| Crystal | Symmetry | System | Functional | Remark | Result |
|---|---|---|---|---|---|
| Pb2SiGeC2 | P3m1 | - | GGA-PBEsol | - | volume 19 Å³/atom |
| Rb2CsKAg4S4 | C2/m | +1% biaxial strain in the (100) plane | CHGNet 0.3.0 (machine-learned potential) | without LO-TO splitting | top optical phonon 190 cm-1 |
| rhombohedral Lu2ZnTiO6 | R-3 | - | SevenNet-0 (machine-learned potential) | - | volume 12 Å³/atom |
| cubic Ni3Pb | Pm-3m | - | HSE | without LO-TO splitting | top optical phonon 227 cm-1 |
| trigonal LuAlSi2 | P-3m1 | - | HISS | doubtful | density of states within about 0.2 eV of the Fermi level 0.236 states/eV per atom |
| trigonal MgCdZnO3 | P-3m1 | uniaxial strain ∥ [0001]: -1% | r²SCAN+D4 | - | computed band gap 1.8 eV |
| 15R-zinc(II) sulfide | R3m | +4.5% biaxial strain in (0001), no Poisson relaxation | GGA-PBEsol | - | energy relative to the unstrained cell 40.89 meV/atom; mean in-plane stress, positive in tension 6.854 GPa |
| orthorhombic ZrSi2C3 | Imm2 | uniaxial strain ∥ [010]: -1.5% | PET-OMAD-S (machine-learned potential) | - | energy relative to the unstrained cell 2.734 meV/atom; uniaxial stress, positive in tension -4.075 GPa |
| trigonal Al3N2P | P3m1 | - | HISS | doubtful | computed band gap 0.4 eV |
| rhombohedral SrNiGe2 | R-3m | - | GGA-PBEsol | - | resistivity times mean free path, ρλ (in the basal plane) 13.78 10⁻¹⁶ Ω m²; resistivity times mean free path, ρλ (along c) 26.59 10⁻¹⁶ Ω m² |
| tetragonal B2PAs | I-42d | -4.5% [110] uniaxial strain, lateral dimensions fixed | GGA-PBEsol | - | computed band gap 0.6 eV |
| cubic BaFeO3 | - | at 1.5 gigapascals | HSE | - | computed band gap 0.0 eV |
| Y2Cu2Zn | Immm | - | PET-MAD-S 1.6 (machine-learned potential) | - | volume 20 Å³/atom |
| tetragonal HfZrCu | I4mm | - | GGA-PBEsol | - | density of states within about 0.2 eV of the Fermi level 0.552 states/eV per atom; mean Fermi velocity 3.961 10⁵ m/s; shear modulus (Hill average) 55.32 GPa; Young's modulus (Hill average) 144.6 GPa; elastic constant C11 202.9 GPa; elastic constant C12 73.29 GPa |
| Cd4SSe2Te | R3m | - | r²SCAN | - | volume 29 Å³/atom |
| rhombohedral LaTlSe2 | R-3m | - | LDA (VWN) | - | hole mass (harmonic mean over directions) 0.321 m_e |
| tetragonal V2Mn | I4/mmm | -0.5% equibiaxial strain in (110) | DFT-LDA | - | volume 12 Å³/atom |
| Heusler NbRu2Al | - | uniaxial strain ∥ [111]: +1% | SevenNet-0 (machine-learned potential) | - | lowest optical phonon at the zone centre (negative if imaginary) 49.76 cm⁻¹ |
| Sc2SeTe | P63/mmc | - | GGA-PBEsol | - | elastic constant C33 127.7 GPa; elastic constant C44 70.34 GPa; Poisson's ratio (Hill average) 0.262; longitudinal speed of sound in a polycrystal 4.984 km/s; transverse speed of sound in a polycrystal 2.832 km/s; elastic Debye temperature 333.8 K |
| rhombohedral CrAlF6 | R-3 | - | GGA-PBEsol | without LO-TO splitting | top optical phonon 663 cm-1 |
| hexagonal Ta3AlC2 | P6_3/mmc | uniaxial strain ∥ [1-100]: +1.5% | r²SCAN | without LO-TO splitting | top optical phonon 692 cm-1 |
| tetragonal ScInN2 | P-4m2 | uniaxial strain ∥ [001]: -0.75% | SevenNet-l3i5 (machine-learned potential) | - | volume 15 Å³/atom |
| hexagonal Ba2Zn2SiPb | P-6m2 | - | r²SCAN | - | volume 30 Å³/atom |
| orthorhombic Mg3HgS4 | Cmmm | [100]–[010] shear strain: +3.6% | SevenNet-l3i5 (machine-learned potential) | - | energy relative to the unstrained cell 2.746 meV/atom; shear stress 1.281 GPa |
| monoclinic Ca3CoC4 | C2/m | - | GGA-PBEsol | - | energy of formation -0.1 eV/atom |
| tetragonal SrSiN2 | I-42d | - | mBEEF | - | mean electron mass 1.10 m_e |
| cubic PdCuIn2 | Fm-3m | - | HSE | - | bulk modulus 105 GPa |
| tetragonal Cu2GaBS4 | I-4 | - | PET-OMAD-S (machine-learned potential) | - | transverse speed of sound in a polycrystal 3.230 km/s; elastic Debye temperature 426.9 K |
| monoclinic FeCoSn2Si2 | C2 | - | r²SCAN-L | doubtful: it includes the strain energy of another functional's geometry | energy of formation 0.2 eV/atom |
| trigonal CaInP | P3m1 | - | GGA-PBEsol | - | mean electron mass 0.30 m_e |
| BaRhGa | P4/nmm | - | HSE | - | lowest optical phonon at the zone centre (negative if imaginary) 59.43 cm⁻¹ |
| tetragonal Hf2IrPtCu2Al2 | P-4m2 | - | PET-MAD-S 1.6 (machine-learned potential) | - | bulk modulus 161 GPa |